* regular C-C bond with added H near the interface of SiO₂ on the polar faces of 4H-SiC (model 4), 1.1 Å inside 4H-SiC from interface 1, SiO₂/4H-SiC on the (0001) Si face: HSE06 (remark: one site in one model; the passivant doesn't stay bonded at the defect; not checked against measurements) binding energy (positive if bound) relative to interstitial H 7.2 Å into the 4H-SiC (Fermi level at the VBM of 4H-SiC) 1.50 eV
* Ca1 F2 (Fm-3m), complex of a Ca-site vacancy and interstitial F, charge-state-specific ground-state geometry: DD-r2SCAN (remark: not checked against measurements) relaxation volume (charge -2, Fermi level at the valence band top) 21.4 Å³, relaxation volume (charge -2, Fermi level at the conduction band bottom) -1.3 Å³
* amorphous HfAl₂O₅ network, one Ne atom, at the bottleneck of one simulation cell, centered 1.75 Å from the nearest atom of the unperturbed glass, shortest guest–host contact Ne···Al 2.02 Å: r2SCAN on r2SCAN+rVV10 geometries (remark: not checked against measurements; a learned potential made the glass; bonds of the glass change; what the saddle joins is unconfirmed; the barrier is only a lower bound for its path) barrier to permeation (highest point of the easiest path through the glass, relative to the free gas) 3.50 eV, barrier to diffusion (highest point of the easiest path through the glass, relative to the lowest site) 2.89 eV
* bare (0001) surface of θ-TaN ending in an Ta layer, ordered monolayer of the thiol C12H26S (R-SH → RS* + ½ H2, R = dodecyl): BEEF-vdW on rev-vdW-DF2 geometries (remark: this kind of calculation missed its lab check) packing density with the lowest energy per molecule (out of 3.84, 4.48 and 5.38) 3.84 molecules/nm²